Calculated properties

r2SCAN gives RbMgAlH6 (rubidium magnesium aluminum hydride) (space group P3m1) a self-trapped hole (STH) binding energy of 0.52 eV and an energy of the self-trapped hole level above the valence band maximum of 2.06 eV.

r2SCAN gives BCd2O5Tl (space group Pbam) a shear modulus of 37 GPa and a Young modulus of 102 GPa.

HSE06 gives AlC3NSi3 (space group Pmn21) (carriers: holes) (remark: or more) a mh* in the heaviest direction (HSE06) of 50 m₀.

r2SCAN+D4 predicts that Cl5FN3Nb4Ti2 (space group Pc) has a calculated density of 4.80 g/cc, a decomposition energy (negative if stable) of 112 meV per atom and a DOS(EF) of 0.32 per eV per atom.

r2SCAN gives C2N6Si2Zr5 (space group R-3m) a calculated density of 5.95 g/cc, a decomposition energy (negative if stable) of 103 meV per atom, a cohesive energy per atom of 6.86 eV atom⁻¹ and a DOS(EF) of 0.10 per eV per atom.

r2SCAN gives ordered Ga0.75Al0.25N (space group Pmn21) a calculated density of 5.45 g/cc, a decomposition energy (negative if stable) of 2 meV per atom and a cohesive energy per atom of 4.80 eV atom⁻¹.

r2SCAN+U gives Ba2NdFeO6 (barium neodymium iron oxide) (space group Fm-3m) (remark: 4f levels left out) a theoretical band-gap energy of 0.98 eV.

r2SCAN+rVV10 gives Al2Ga2Ge4Se3Te (space group R3m) a formation enthalpy of -0.46 eV atom⁻¹.